At the DFT (PBEsol) level, YGeTaO6 (P-31m, no. 162) shows a ΔE relative to the P-31c configuration of 9.096 meV atom⁻¹.